With transition-state theory on rev-vdW-DF2//r2SCAN+rVV10 (no better than guessing on published processes), we obtain for the initial uptake of (1-ethyl-1,4-cyclohexadiene)(ethylbenzene)ruthenium with no inhibitor on bare Ru(0001) versus methylated amorphous SiO2 (a model of SiOCH), with 2.8 Si-CH3 and 1.4 OH per nm² (precursor pressure of 10 Pa) (remark: this method missed its lab check on sticking probabilities; first steps on ideal surfaces, not a film's selectivity; one patch of a glass that a learned potential made; the limits are for a further step that takes 1 s or no time; the slab may have a lower form; this approach missed its lab check on selectivity; uptake on Ru(0001) may be too high; uptake on SiOCH may be too low) a lower bound on log10(r_uptake on Ru(0001) / r_uptake on SiOCH) at 150 °C of 13.2, a lower bound on log10(r_uptake on Ru(0001) / r_uptake on SiOCH) at 250 °C of 11.9, a lower bound on log10(r_uptake on Ru(0001) / r_uptake on SiOCH) at 350 °C of 11.0, an upper limit of the common logarithm of the uptake rate on Ru(0001) divided by that on SiOCH, 150 °C of 15.8, an upper limit of the common logarithm of the uptake rate on Ru(0001) divided by that on SiOCH, 250 °C of 16.6 and an upper limit of the common logarithm of the uptake rate on Ru(0001) divided by that on SiOCH, 350 °C of 16.4.